DFT results

r2SCAN meta-GGA predicts that Pd₈In₂Se [P4/mmm, No. 123] has an energy of formation of -0.45 eV/atom. r2SCAN meta-GGA predicts that Mg₂Ni₃Rh [R3̄m, No. 166] has an energy of formation of -0.21 eV/atom.